DFT results

compound & space group & functional & result \\
\hline
AlGa2InO6 & C2/c & DFT (r2SCAN) & indium phonon band centre 183 cm^-1; gallium phonon band centre 253 cm^-1; aluminum phonon band centre 386 cm^-1; oxygen phonon band centre 487 cm^-1 \\
MgO6PtTe & P4_2nm & DFT (r2SCAN) & magnesium phonon band centre 357 cm^-1; platinum phonon band centre 205 cm^-1; tellurium phonon band centre 254 cm^-1; oxygen phonon band centre 491 cm^-1 \\
YCuS2 & P3m1 & DFT (r2SCAN) & yttrium phonon band centre 150 cm^-1; copper phonon band centre 107 cm^-1; sulfur phonon band centre 250 cm^-1 \\
Ho6RhBi2 & P-62m & r2SCAN+rVV10 & holmium phonon band centre 89 cm^-1; rhodium phonon band centre 87 cm^-1; bismuth phonon band centre 84 cm^-1 \\
titanium dioxide-II & Pbcn & DFT (r2SCAN) & titanium phonon band centre 295 cm^-1; oxygen phonon band centre 442 cm^-1 \\
B2InMnO6 & P-1 & r2SCAN+U & manganese phonon band centre 279 cm^-1; indium phonon band centre 167 cm^-1; boron phonon band centre 892 cm^-1; oxygen phonon band centre 517 cm^-1 \\
K3S8Sc3Sn & R-3m & DFT (r2SCAN) & potassium phonon band centre 122 cm^-1; scandium phonon band centre 202 cm^-1; tin phonon band centre 129 cm^-1; sulfur phonon band centre 229 cm^-1 \\
FeGe3La & I4mm & DFT (r2SCAN) & lanthanum phonon band centre 105 cm^-1; iron phonon band centre 229 cm^-1; germanium phonon band centre 145 cm^-1 \\
lanthanum(III) selenide (La2Se3) & P2_1/m & r2SCAN+rVV10 & lanthanum phonon band centre 108 cm^-1; selenium phonon band centre 128 cm^-1 \\
BiMg2O4 & Fd-3m & DFT (r2SCAN) & average phonon frequency 327 cm^-1; Debye temperature from the mean phonon frequency 628 K; max. phononic bandgap width 71 cm^-1; ZPVE 60.9 meV/atom; constant-volume specific heat (Cv, 298 K) 0.434 J g⁻¹ K⁻¹ \\
GeOS2Sr & P2_12_12_1 & DFT (r2SCAN) & strontium phonon band centre 105 cm^-1; germanium phonon band centre 257 cm^-1; oxygen phonon band centre 477 cm^-1; sulfur phonon band centre 223 cm^-1 \\
CsDyTe3Zn & Cmcm & r2SCAN+rVV10 & cesium phonon band centre 55 cm^-1; dysprosium phonon band centre 92 cm^-1; zinc phonon band centre 127 cm^-1; tellurium phonon band centre 100 cm^-1 \\
CaN & C2/m & DFT (r2SCAN) & average phonon frequency 317 cm^-1; Debye temperature from the mean phonon frequency 608 K; max. phononic bandgap width 925 cm^-1; ZPVE 59.0 meV/atom; constant-volume specific heat (Cv, 298 K) 0.763 J g⁻¹ K⁻¹ \\
FMnSbSr & P4/nmm & DFT (r2SCAN) & strontium phonon band centre 117 cm^-1; manganese phonon band centre 160 cm^-1; antimony phonon band centre 114 cm^-1; fluorine phonon band centre 231 cm^-1 \\
CsOPaS2 & P2_1/m & r2SCAN+rVV10 & cesium phonon band centre 62 cm^-1; protactinium phonon band centre 116 cm^-1; oxygen phonon band centre 364 cm^-1; sulfur phonon band centre 210 cm^-1 \\
As2MgSr2 & Cmc2_1 & r2SCAN+rVV10 & strontium phonon band centre 112 cm^-1; magnesium phonon band centre 235 cm^-1; arsenic phonon band centre 138 cm^-1 \\
Al2BiO8Sb & Cmmm & DFT (r2SCAN) & bismuth phonon band centre 167 cm^-1; aluminum phonon band centre 378 cm^-1; antimony phonon band centre 246 cm^-1; oxygen phonon band centre 484 cm^-1 \\
AgAsO4 & C2/c & DFT (r2SCAN) & silver phonon band centre 196 cm^-1; arsenic phonon band centre 308 cm^-1; oxygen phonon band centre 466 cm^-1 \\
B4BaO12Ti3 & C2 & r2SCAN+U & barium phonon band centre 116 cm^-1; titanium phonon band centre 288 cm^-1; boron phonon band centre 879 cm^-1; oxygen phonon band centre 488 cm^-1 \\
CuPS3 & P4_2/mnm & DFT (r2SCAN) & copper phonon band centre 116 cm^-1; phosphorus phonon band centre 383 cm^-1; sulfur phonon band centre 259 cm^-1 \\
Ag2BaF8Sn & P2/m & DFT (r2SCAN) & silver phonon band centre 79 cm^-1; barium phonon band centre 97 cm^-1; tin phonon band centre 211 cm^-1; fluorine phonon band centre 268 cm^-1 \\
BaF2Fe2O7P2 & Pmmn & r2SCAN+U & barium phonon band centre 96 cm^-1; iron phonon band centre 198 cm^-1; phosphorus phonon band centre 649 cm^-1; oxygen phonon band centre 526 cm^-1; fluorine phonon band centre 208 cm^-1 \\
AuKS & Cmcm & r2SCAN+rVV10 & potassium phonon band centre 111 cm^-1; gold phonon band centre 74 cm^-1; sulfur phonon band centre 245 cm^-1 \\
GeNbO6Sc & P4_2nm & DFT (r2SCAN) & scandium phonon band centre 276 cm^-1; germanium phonon band centre 261 cm^-1; niobium phonon band centre 245 cm^-1; oxygen phonon band centre 459 cm^-1 \\